{"formula": "amorphous InGaZnO4 cooled from the melt at 3 K/ps", "case": "24 In atoms, melt-quench model no. 2, without defects", "xc": "r2SCAN", "remark": "not checked against measurements; a learned potential made the glass", "mean initial-state In 1s BE shift of the 10 atoms with 5 O nearest neighbors (vs. the overall In mean) [eV]": 0.08, "mean initial-state In 1s BE shift of the 11 atoms with 6 O nearest neighbors (vs. the overall In mean) [eV]": -0.13}